According to HSE06, clinopyroxene MgGeO3 has a lattice thermal conductivity along the most conductive direction at 300 K from the Boltzmann transport equation with HSE06 of 15.85 W/mK.
According to HSE06, Gd5Y3O12 (space group I2_12_12_1, #24) has a calculated smallest direct gap of 5.33 eV.
According to r2SCAN+rVV10, the (1-21) face of Hg8Bi (space group P-1, #2) has a surface formation energy of 0.4 J/m2.
According to r2SCAN, the (10-17) surface of Sc4TaN5 (space group P63/mmc) has a surface formation energy of 2.5 J/m2.